Computed values

| crystal | symmetry | system | method | remark | electron affinity [eV] | lab value |
|---|---|---|---|---|---|---|
| (100) Ga3NAs2 surface | Imm2, orthorhombic | 3.7 Å film | DFT-PBEsol | - | 3.61 | - |
| CaHgF2I2 | R-3m | (11-20) surface, 7.8 Å film | WC | - | 3.85 | - |
| (11-20) CdZnSSe surface | R3m, rhombohedral | 6.1 Å film | DFT-PBE | - | 4.02 | - |
| LiBiCl4 | C2/m | sheet, 1 layer | r2SCAN+rVV10 | - | 4.46 | - |
| MgBrI | P3m1, trigonal | two-dimensional (2D) nanosheet, 1 layer | PBE+D3(BJ) | doubtful | 2.60 | - |
| HfGeO4 | Cmmm | (100) surface, 9.7 Å film | DFT-PBEsol | - | 7.10 | - |
| SiS2 | P4_2/nmc, tetragonal | two-dimensional (2D) nanosheet, 1 layer | r2SCAN+D3(BJ) | - | 3.75 | - |
| (10-10) wurtzite MgO surface | - | 8.6 Å film | DFT-PBEsol | - | 2.62 | MgO (Fm-3m): electron affinity = 0.85 eV |
| W2Se3S | Cm | sheet, 1 layer | HSE06@PBE | - | 3.16 | - |
| (100) SnSiO4 surface | Pmn2_1, orthorhombic | 7.4 Å film | PBE+D3(BJ) | - | 5.74 | - |
| (10-11) CaMg2Sb2 surface | P-3m1, trigonal | 10.6 Å film | DFT-r2SCAN | - | 3.86 | - |
| Al2AsP | Pmc21 | (010) surface, 20.4 Å film | DFT-PBEsol | - | 4.07 | - |
| InGaS2 | P-3m1, trigonal | two-dimensional (2D) nanosheet, 3 layers | PBEsol+D3(BJ) | doubtful | 4.67 | - |
| CdI2-type HfSe2 | - | two-dimensional (2D) nanosheet, 4 layers | DFT-HSE06 | - | 4.90 | - |
| (001) GaCl2 surface | Pnna, orthorhombic | 9.5 Å film | WC | - | 2.96 | - |
| (10-11) A-La2O3 surface | - | 8.9 Å film | HSE06@PBE | - | 0.95 | La2O3 (P-3m1): electron affinity = 1.9 eV |
| rutile MgF2 | P42/mnm | (100) surface, 11.7 Å film | DFT-PBE | - | 3.14 | - |
| GeSiO4 | C2221 | (110) surface, 14.9 Å film | DFT-r2SCAN | - | 3.68 | - |
| (010) CdBiS2Br surface | C2/m, monoclinic | 6.0 Å film | HSE06@PBE | - | 4.42 | - |
| 1T-HfS2 | P-3m1, trigonal | two-dimensional (2D) nanosheet, 4 layers | DFT (LDA) | - | 5.51 | - |
| beta-Si3N4 | P63/m | (0001) surface, 7.3 Å film | DFT-PBEsol | - | 3.94 | Si3N4 (amorphous): electron affinity = 2 eV |
| (11-20) 2H-SiGe surface | - | 11.9 Å film, hydrogen-capped | DFT-PBE | - | 3.36 | - |
| InGaTe2 | - | two-dimensional (2D) nanosheet | DFT-PBEsol | doubtful | 3.92 | - |
| (11-20) CuCrS2 surface | R3m, rhombohedral | 6.9 Å film | DFT-PBE | - | 4.83 | - |
| CsCl-type RbBr | Pm-3m | (110) surface, 14.4 Å film | DFT-PBEsol | - | 1.56 | - |
| (100) Li2CN2 surface | I4/mmm, tetragonal | 7.4 Å film | DFT-PBE | - | 1.40 | - |
| (010) monoclinic HfO2 surface | P2_1/c, monoclinic | 7.7 Å film | DFT-PBEsol | - | 1.58 | HfO2 (phase not stated): electron affinity = 2.7 eV |
| (001) γ-TeO2 surface | - | 8.8 Å film | HSE06@PBE | - | 3.76 | - |
| In2GaSb2As | Cm | (010) surface, 6.7 Å film | r2SCAN+D4 | - | 4.38 | - |
| (10-10) CsInI2 surface | P-3m1, trigonal | 9.0 Å film | DFT-r2SCAN | - | 2.40 | - |
| GaAl2Sb2As | Imm2 | (100) surface, 6.4 Å film | PBE+D3 | - | 4.63 | - |
| (100) CdHgS2 surface | Pca2_1, orthorhombic | 3.6 Å film | DFT-r2SCAN | - | 4.02 | - |